Simulation summary

derived from AMSET without the carriers' screening of phonons (r²SCAN's bands fitted to HSE06's, with spin-orbit coupling), and from the phonons' Boltzmann equation (r²SCAN+rVV10) gives ZnS in P6222 a peak figure of merit with electrons at 600 K for the lattice scaled from 300 K of 0.053. DFT-HSE06 predicts that monoclinic silicon diselenide (SiSe2) in P21/c has a calculated band gap of 3.29 eV. In the lab, SiSe2 (phase not stated) shows a band gap of 2.4 eV. r²SCAN+rVV10 predicts that ThNi2P2 in P4/nmm has a shear modulus of 77 GPa and a Young's modulus of 201 GPa. PBEsol+U+V gives double perovskite Ba2MnMoO6 (element: Mn) a mean U by linear response of 6.93 eV, a mean V to the ligands by linear response of 1.18 eV and a d share of the valence-band top by PBEsol+U+V of 20 %. DFT-r2SCAN gives rhombohedral S1 Sc2 Si1 in R-3m a formation energy of -1.42 eV/atom. DFT-r2SCAN predicts that cubic Pb3 Y1 in Pm-3m has a density of 10.27 g/cm³, an energy above competing phases of 18 meV/atom, a cohesive energy of 3.51 eV/atom and a states at Fermi level of 0.66 per eV per atom. r²SCAN+rVV10 gives the tetragonal C1 Sb1 Y3(001) surface in P4/mbm a surface energy of 1.02 J/m2. DFT-r2SCAN predicts that tetragonal Ca5 Ge1 Si2 in I4/mcm has a shear modulus of 31 GPa and a Young's modulus of 75 GPa. DFT-r2SCAN predicts that Dy4Se3 in R-3m has a phonon-limited resistivity at 300 K along the best direction in r2SCAN of 68.10 μΩ cm. r²SCAN, for the best-conducting or the mean polarisation predicts that Pr3Rh7Pd2 in R-3m has an energy of the lowest plasmon for the best-conducting or the mean polarisation of 9.93 eV. r²SCANh gives orthorhombic lithium iron silicate (Li2FeSiO4) in Pmn21 a magnetic moment of 0.00 μB/atom. DFT-r2SCAN gives cubic Ir1 Mo1 Ti2 in Fm-3m a spin polarisation of the current, negative for the minority spin of 0.00 %, a lowest plasma frequency of any direction of 5.64 eV, a highest plasma frequency of any direction of 5.64 eV, a resistivity times mean free path of 7.8 10⁻¹⁶ Ω m², a resistivity times mean free path, along the best axis of 7.8 10⁻¹⁶ Ω m² and a resistivity times mean free path, along the worst axis of 7.8 10⁻¹⁶ Ω m². r²SCAN+rVV10 gives orthorhombic Ba2 Cu2 La3 Nd1 O10 in Amm2 a free path beyond which half of the heat is carried at 300 K by the Boltzmann equation in r2SCAN of 20.2 nm and a share of the heat-carrying phonons' scattering that is by four-phonon collisions at 300 K by the Boltzmann equation in r2SCAN of 7.9 %. DFT-HSE06 gives α-silver gallium oxide a formation energy of -1.28 eV/atom. r²SCAN, at 300 K with vibrations gives Li4Ca3Si2N6 in C2/m a volume at 300 K with vibrations by r2SCAN of 11.31 Å³ per atom. ensemble Monte Carlo (on r²SCAN's valleys corrected by HSE06, with an input set by hand) predicts that sulvanite copper tantalum sulfide (bands: hse06, direction: fastest, kelvin: 300, field: 100, length: 50, deformation: 0.5) (remark: with an input chosen by hand) has a maximum drift velocity of electrons of 0.50 10⁷ cm/s, a field at which electrons reach 90% of their maximum velocity of 80 kV/cm, a drift velocity of electrons at 100 kV/cm of 0.48 10⁷ cm/s, a mean energy of electrons at 100 kV/cm of 0.102 eV, a mean velocity of electrons over their first 50 nm at 100 kV/cm of 0.483 10⁷ cm/s and an electron mobility along the field by Monte Carlo of 120 cm²/(V s).